DFT results

With AM05, we obtain for rhombohedral Al4CuNi2 (R-3m) a N(E) within ~0.2 eV of E_F of 0.472 states/eV per atom.
Calculations on monoclinic Ag7Au3 (C2/m) with r2SCAN+D3(BJ)-ATM yield a N(E) within ~0.2 eV of E_F of 0.246 states/eV per atom.
With MGGAC, we obtain for tetragonal Cr3Re4 (I4/mmm) (+0.75% [100]/[001] shear strain) a N(E) within ~0.2 eV of E_F of 0.910 states/eV per atom.
With LDA, we obtain for trigonal Al2CoCuNi (P3m1) (P = 9 GPa) a N(E) within ~0.2 eV of E_F of 0.530 states/eV per atom.
With r2SCAN, we obtain for hexagonal IrSb2Zr6 (P-62m) ((0001)-plane biaxial strain: +2.4%, cell clamped out of plane) a N(E) within ~0.2 eV of E_F of 0.630 states/eV per atom, a strain energy E_s of 22.24 meV/atom and an average in-plane normal stress (+ tensile, − compressive) of 6.536 GPa.
With SOGGA, we obtain for rhombohedral AuLa2O6Pd (R-3) a N(E) within ~0.2 eV of E_F of 0.414 states/eV per atom.
With PBEsol, we obtain for CoNi2Cu2 (P-3m1) a N(E) within ~0.2 eV of E_F of 0.960 states/eV per atom, a spin polarization near E_F of -63.19 % and a largest single-site spin moment (m_max) of 1.680 μB.
Calculations on orthorhombic CuLi7 (Cmmm) (+1.5% [010]/[100] shear strain) with PBEsol yield a N(E) within ~0.2 eV of E_F of 0.386 states/eV per atom, a strain energy E_s of 0.143 meV/atom and a stress in shear of 0.193 GPa.